Simulation summary

When Ag1 Hg1 [#51] is calculated with DFT (PBEsol), the shear modulus is 19 GPa and the Young's modulus is 53 GPa.
We ran GW (G0W0@r2SCAN) on Sc2 Te3 [#148] and found that its calculated band gap is 1.36 eV.
We ran DFT (r2SCAN) on the Br8 Cl4 Si1 Zr6 (001) surface [#2] and found that its surface energy is 0.09 J/m2.
We ran the study of doping limits (r2SCAN, against HSE06's band edges) on Cs2Ti2O5 [C2/m] and found that its p-type doping limit above the valence-band top is 1.21 eV.
When NaBTeO5 [C2/c] is calculated with DFT (r2SCAN), the volume is 10.2 Å³/atom.
When Cu1 Mg6 Ni11 O18 [#1] is calculated with r2SCAN+U, the shear modulus is 111 GPa and the Young's modulus is 281 GPa.
We ran DFT (r2SCAN) on Al12 Ba3 S20 [#6] and found that its volume is 23.2 Å³/atom.
When GaRhO3 [P63/mmc] is calculated with DFT (r2SCAN), the shear modulus is 106 GPa and the Young's modulus is 275 GPa.
When W3ReC4 [Fmm2] is calculated with DFT (r2SCAN), the formation energy is -0.13 eV/atom.
We ran DFT (r2SCAN) on Ge1 N31 Sc33 [#99] and found that its shear modulus is 149 GPa and its Young's modulus is 358 GPa.
When Zn3SbTe2 [Cmc21] is calculated with r2SCAN+rVV10, the net magnetic moment is 0.00 μB/atom.
When stibnite (Sb$_2$S$_3$) is calculated with r2SCAN+rVV10, the shear modulus is 17 GPa and the Young's modulus is 42 GPa.
When MnRh2ZnSb [P4/nmm] is calculated with DFT (PBEsol), the largest atomic moment is 3.62 μB, the magnetisation is 0.00 T, the size of the spin polarisation at Fermi level is 0.00 % and the lead of parallel spins over the best other order is -37 meV per magnetic atom.
When the C1 Ti3 (01-15) surface [#166] is calculated with DFT (PBEsol), the surface energy is 2.40 J/m2.
When Cs1 P3 Si9 [#59] is calculated with r2SCAN+rVV10, the volume is 22.3 Å³/atom.
When Li6Nb5WOF35 [P1] is calculated with optB86b-vdW, the volume is 12.2 Å³/atom.
We ran DFT (PBEsol) on the (201) surface of YPd2Si [Pnma] and found that its work function is 3.94 eV.
We ran the study of a defect (r2SCAN+rVV10, against HSE06's band edges, with one trapped carrier's self-interaction removed) on a S$_\text{Cl}$ center in Br1 Cl3 Ge1 Mg2 Se1 [#164] and found that its defect's formation energy in mid-gap, under the growth that favours it is -0.01 eV.
We ran DFT (PBEsol) on the Ag5 Ga1 In12 Zr30 (112) surface [#97] and found that its surface energy is 1.66 J/m2.
When Gd2 Li1 N8 Na1 Si4 [#29] is calculated with r2SCAN+U, at the ground state's structure, the estimated depth of Ce³⁺'s 5d level below the conduction band is 0.57 eV.
We ran DFT (PBEsol) on LuZrN2 [Pmma] and found that its density is 9.92 g/cm³, its energy above competing phases is 24 meV/atom and its states at Fermi level is 0.21 per eV per atom.
When the Nb3 O7 (20-1) surface [#12] is calculated with DFT (r2SCAN), the work function is 3.13 eV.
We ran DFT (r2SCAN) on HfRu3C [Pm-3m] and found that its density is 12.25 g/cm³, its energy above competing phases is 36 meV/atom, its cohesive energy is 6.97 eV/atom and its states at Fermi level is 0.26 per eV per atom.
When Pd2 Pt4 Te11 [#164] is calculated with r2SCAN+rVV10, the shear modulus is 23 GPa and the Young's modulus is 60 GPa.
When the Nb1 O10 V3 (100) surface [#31] is calculated with DFT (r2SCAN), the surface energy is 0.47 J/m2.
We ran r2SCAN+rVV10 on a V$_\text{S}$ (q = 0) center in Ca4 Ge2 S3 [#164] (S-rich) and found that its formation energy is 5.34 eV.
When Mg3 N1 P1 [#62] is calculated with a search for surface states (r2SCAN) (remark: may differ on a face or cut of like energy), the calculated part of the gap that surface states fill is 0.42 eV, the calculated reach of filled surface states into the gap is 0.00 eV and the calculated reach of empty surface states into the gap is 0.42 eV.
We ran DFT (r2SCAN) on C3 Mo2 Tc2 [#194] and found that its formation energy is -0.10 eV/atom.
We ran DFT (r2SCAN) on MnZrO4 [P2/c] and found that its volume is 10.3 Å³/atom.
We ran hybrid DFT (HSE06) on Sb1 Sc1 Se4 Tl2 [#166] and found that its calculated least direct gap is 0.65 eV.
When MgTaIrZn [F-43m] is calculated with DFT (r2SCAN), the volume is 15.2 Å³/atom.
When the Co5 Mn1 Pt4 (110) surface [#5] is calculated with DFT (r2SCAN), the surface energy is 2.00 J/m2.